Compound, System, Functional, Remark, Result
"fluorinated (0001)-oriented alpha-phase Al₂O₃, fluorine areal density 15.3×10¹⁴ cm⁻²", "ligand transfer F* + Al(CH3)3 → CH3* + AlF(CH3)2, which hands CH3 to a top Al atom (originally bonded to 3 O and 3 F; already with 2 CH3 in place of as many F), 1.37 nm² cell", r2SCAN+rVV10, this method missed its lab check on barriers; a lower path may exist; a surface atom is also pulled from its site; other bonds change too; the saddle may be that of another motion, "barrier height measured from the adsorbed state 1.31 eV; ETS − E_separated reactants 0.82 eV; backward barrier from an intermediate 0.76 eV; overall activation energy with desorption included, taken as the largest climb from any state to a later one 2.19 eV"
Si(100)-(2×1) with a monolayer of hydrogen (one H on every dimerized Si), "reaction Si-H* + Cu(hfac)(vtms) → Si-Cu(vtms)* + Hhfac (ligand exchange on a hydrogen-ended surface; vtms = vinyltrimethylsilane), 1.18 nm² cell", rev-vdW-DF2//r2SCAN+rVV10, not checked against measurements; crowded by its periodic images, intrinsic activation energy (adsorbed state to transition state) 0.92 eV; barrier height measured from the separated reactants 0.16 eV; reverse activation energy relative to the adsorbed products 0.13 eV
"silanol-terminated SiO₂(101) in the α-cristobalite structure, αOH = 4.9 OH/nm² (single silanols only)", "reaction O-H* + Co(EtCp)2 → O-Co(EtCp)* + EtCpH (first ligand exchange), 1.63 nm² cell", r2SCAN+rVV10, this method missed its lab check on barriers; a spin crossing wasn't calculated, ΔE‡ (from the adsorbed state) 1.27 eV; ETS − E(separated reactants) 0.37 eV; reverse activation energy from the adsorbed products 0.59 eV
adsorbate-free GaAs(001)-β2(2×4), "reaction Zn(C2H5)2(g) → ZnC2H5* + C2H5* (dissociative adsorption; ZnC2H5 goes to the As atom and C2H5 to the Ga atom) at a threefold atom at the trench's edge and the dimer atom that it bears (bare Ga and bare As), 2.55 nm² cell", r2SCAN+rVV10, this method missed its lab check on barriers; no saddle was found; the barrier from the intact adsorbed state is unknown, activation energy relative to the initial point of the path 0.00 eV